grain-boundary Sn in bcc W, S3 (111)[1-10] symmetric tilt boundary, area per solute atom of 0.70 nm²
functional: RPBE
remark: only its sign in r2SCAN was checked against measurements
Rice-Wang change in cleavage work per impurity atom (negative when embrittling), impurity at its minimum-energy site on either cleaved surface: -1.94 eV